Computed values

Task: estimate the r2SCAN+rVV10 result for a T-phase (P42/nmc) HfO2 (101) film with 8 layers of metal ions and vacuum on both sides (indexed on a 3.6 × 3.6 × 5.2 Å cell, with 4 × (O replaced by 2 F) on each face per 45 Å² cell) (remark: not checked against measurements; it may have no barrier to the lower form; only metastable).
Answer: average bond length in cation layer 7 from the surface with the higher vacuum level 2.112 Å and average bond length in cation layer 8 from the surface with the higher vacuum level 2.115 Å

Q: What does r2SCAN+rVV10 give for a free-standing (101) film of 8 cation layers cut from polar orthorhombic (Pca21) ZrO2 (polar axis c, with 1 × (Cl⁻ added on the positive face and H⁺ added on the negative face) per 37 Å² cell) (remark: not checked against measurements)?
A: The average bond length in cation layer 7 from the positive polar surface is 2.140 Å and the average bond length in cation layer 8 from the positive polar surface is 2.078 Å.

Q: What does r2SCAN+rVV10 give for the 13-cation-layer unsupported (110) slab of anatase TiO2 (space group I41/amd) (bare) (remark: not checked against measurements)?
A: The avg. bond length (cation layer no. 7 from the surface, top/bottom avg.) is 1.942 Å.

Task: estimate the r2SCAN+rVV10 result for a free-standing (010) slab of monoclinic (P21/c) Hf0.5Zr0.5O2 with 12 cation layers (Hf and Zr in alternate planes, bare) (remark: not checked against measurements).
Answer: average bond length in cation layer 7 from the surface with the higher vacuum level 2.134 Å, average bond length in cation layer 8 from the surface with the higher vacuum level 2.134 Å, average bond length in cation layer 9 from the surface with the higher vacuum level 2.134 Å, average bond length in cation layer 10 from the surface with the higher vacuum level 2.131 Å, average bond length in cation layer 11 from the surface with the higher vacuum level 2.137 Å and average bond length in cation layer 12 from the surface with the higher vacuum level 2.086 Å

Task: estimate the r2SCAN+rVV10 result for a free-standing fluorite (Fm-3m) CeO2(110) slab with 8 cation layers (with 1 H2O taken up on each face per 42 Å² cell) (remark: not checked against measurements; sensitive to the arrangement of H).
Answer: average bond length in cation layer 7 from the surface with the higher vacuum level 2.348 Å and average bond length in cation layer 8 from the surface with the higher vacuum level 2.275 Å

Q: What does r2SCAN+rVV10 give for a free-standing (0001) film of 7 cation layers cut from wurtzite (P63mc) AlN (bare) (remark: not checked against measurements; it may have no barrier to the lower form; only metastable)?
A: The average bond length in cation layer 7 from the positive polar surface is 1.841 Å.

Task: estimate the r2SCAN+rVV10 result for a cubic MgO (210) slab model (rock salt, Fm-3m, 16 cation layers, no substrate) (2×1 cell, with 4 H2O taken up on each face per 39 Å² cell) (remark: not checked against measurements).
Answer: avg. bond length (cation layer no. 7 from the surface, top/bottom avg.) 2.092 Å and avg. bond length (cation layer no. 8 from the surface, top/bottom avg.) 2.094 Å